rev-vdW-DF2 predicts that CHCNH adsorbed on Rh(111) has a d_min(C–Rh), adsorbate C to surface Rh of 2.00 Å, a d_min(N–Rh), adsorbate N to surface Rh of 2.06 Å, an intramolecular C–H bond length of the adsorbed species of 1.10 Å, a d(C–C) in the adsorbate of 1.42 Å, an intramolecular C–N bond length of the adsorbed species of 1.33 Å and an intramolecular N–H bond length of the adsorbed species of 1.03 Å.